DFT results

Within DD-PBE0 on HSE06 geometries, a pair made of a Si-for-Zr substitution and a C-for-O substitution in monoclinic zirconia (charge +1, spin 1/2, on the O site with 4 Zr at a mean 2.21 Å, about C1 symmetry, nucleus: Zr with 7 O at 2.02 to 2.41 Å, 3.39 Å from the atom with the most spin) (remark: this charge is never the stable one; the isotropic part lacks core polarization) is found to have an axial ⁹¹Zr hyperfine coupling b (A∥ = a + 2b) of -1.72 MHz.